Crystal; Case; Functional; Remark; Solute-to-nearest-Al distance for the Ru solute [Å]; Solute-to-nearest-Sc distance for the Ru solute [Å]; QTAIM charge of the Ru solute [e]; Ruthenium solute atomic volume from Voronoi analysis [Å3]
Ru substituting for Al at the coincidence interface of Al3Sc(111) with N-terminated TiN(111); most stable site, one solute atom per 0.87 nm², matched at 1:4 surface cells, rotated by 0°, TiN strained by -3.4% and -3.4%; DFT-r2SCAN; an idealized interface, with no sites tried inside the TiN; 2.73; 2.74; -2.45; 15.9